{"formula": "2H-molybdenum ditelluride", "sg": "P63/mmc, hexagonal", "case": "+3.6% strain along [1-100], no Poisson relaxation", "xc": "rVV10", "hole effective mass (harmonic mean over directions) [m_e]": 1.255, "energy relative to the unstrained structure [meV atom⁻¹]": 11.23, "uniaxial stress (tension positive) [GPa]": 3.627}
{"formula": "Zr6TiGeO16", "sg": "C2, monoclinic", "xc": "DFT (PBE)", "hole effective mass (harmonic mean over directions) [m_e]": 1.900}
{"formula": "WMoSe4", "case": "sheet, +0.75% uniaxial strain along a shortest lattice vector", "xc": "DFT (PBE)", "hole effective mass (harmonic mean over directions) [m_e]": 0.535, "energy relative to the unstrained structure [meV atom⁻¹]": 0.597, "uniaxial stress (tension positive) [N/m]": 0.808}
{"formula": "GeO (germanium monoxide)", "sg": "Cmce, orthorhombic", "xc": "DFT-LDA", "hole effective mass (harmonic mean over directions) [m_e]": 1.413}
{"formula": "KLiTa2O6", "sg": "C2", "case": "+2% biaxial strain in the (010) plane", "xc": "DFT-LDA", "remark": "doubtful", "hole effective mass (harmonic mean over directions) [m_e]": 1.570}
{"formula": "KSr2AsBr2", "sg": "P-6m2, hexagonal", "xc": "PBE+D3(BJ)", "hole effective mass (harmonic mean over directions) [m_e]": 1.005, "Hill-averaged shear modulus G_H [GPa]": 14.24, "Young's modulus (Voigt–Reuss–Hill average) [GPa]": 36.29, "elastic tensor component C11 [GPa]": 45.97, "elastic tensor component C12 [GPa]": 22.70}
{"formula": "Ni2HfSnO6", "sg": "R3", "xc": "DFT (PBE)", "remark": "doubtful", "hole effective mass (harmonic mean over directions) [m_e]": 7.468}
{"formula": "ZrSnHf2Si4O16", "sg": "Immm", "case": "-2.4% biaxial strain in the (001) plane", "xc": "r²SCAN+D3(BJ)-ATM", "hole effective mass (harmonic mean over directions) [m_e]": 1.569, "energy relative to the unstrained structure [meV atom⁻¹]": 18.80, "mean biaxial stress (tension positive) [GPa]": -12.67}